{"formula": "substitutional Ti on Si sites at the (101) twin boundary in C54 TiSi₂", "case": "areal solute density 1.24 atoms/nm², lattice parameters ordered a < b < c", "xc": "r2SCAN + Landauer transport", "remark": "this method missed its lab check on pure metals' clean boundaries; may not be converged", "ΔγGB (specific resistance change from the clean GB) [fΩ m²]": 0.463, "areal resistance [fΩ m²]": 1.45, "mean electron reflectivity [%]": 48.2, "Landauer–Büttiker conductance per unit area [×10¹⁵ S/m²]": 0.3334}
{"formula": "missing O atom near the interface of amorphous HfO₂ with amorphous In₃GaZn₂O₈", "case": "d_int = 0.5 Å (in a-In₃GaZn₂O₈, from interface #1)", "xc": "DFT (r2SCAN)", "remark": "one site in one model; shallow levels aren't counted; a lower structure may be missing", "stable charge state at the VBM of amorphous In₃GaZn₂O₈ [e]": 2, "equilibrium charge state at EF = EC in a-In₃GaZn₂O₈ [e]": 0.00}